Formula, System, Theory, Remark, C_Q (e²qQ/h) of ¹¹⁵In [MHz], Asymmetry ηQ of the quadrupole coupling tensor
amorphous InGaZnO4, "In atom (bonded to 6 O; 3.88 Å from the defect) at an O vacancy holding one H (charge +1; as H on metal; the missing O was bonded to 2 In and 1 Zn; nearest metals In at 2.0 Å, In at 2.2 Å, Zn at 2.6 Å, Ga at 3.4 Å and Ga at 3.6 Å)", r2SCAN, "such values missed their lab check, which had only other elements; a learned potential made the glass; includes a lasting rearrangement of the glass", -222, 0.02